Simulation summary

## Li4CoGa2 in R-3m, no spin
r2SCAN results
ρ: 3.86 g/cm^3
cohesive energy (E_coh): 2.53 eV per atom
Fermi-level density of states: 0.454 per eV per atom

## CuPdO3 in C2/m
r²SCAN+U results
volume: 10.5 Å3/atom

## HP-bismuth oxide(10-11) surface
r²SCAN+rVV10 results
surface energy per unit area: 0.64 J/m2

## Ba3Sr2Ge2N6 in C2/c
HSE06 results
calculated minimum vertical gap between the valence and conduction bands: 2.53 eV
ρ: 5.49 g/cm^3
E_hull (compound itself excluded from the hull): -14 meV/atom

## tungsten diboride in Pmmn
r2SCAN results
formation energy from the elements: -0.36 eV per atom

## ordered CsSn0.5Si1.5As3 in C2/c
r2SCAN results
bulk modulus B: 35 GPa

## TlInSeS in R3m
HSE06+D3 results
calculated band gap E_g: 0.74 eV

## weberite-type Y3TaO7 in C2221
r2SCAN results
fraction of the positive contribution to thermal expansion canceled by modes with negative Grüneisen parameters at 300 K (r2SCAN): 28 %
α_V/3 at 300 K (r2SCAN, full QHA): 4.2 10⁻⁶/K

## ordered Ta0.5Nb0.5Re in Fm-3m
r2SCAN results
shear modulus: 148 GPa
Young's modulus of elasticity: 380 GPa

## MgVO2 in I41/amd
r²SCAN+U results
formation energy from the elements: -2.58 eV per atom

## Ta3NbMo2C2N4 in Amm2
r2SCAN results
shear modulus: 244 GPa
Young's modulus of elasticity: 596 GPa

## AgMg2AlS4 in Pmn21
r2SCAN results
shear modulus: 21 GPa
Young's modulus of elasticity: 56 GPa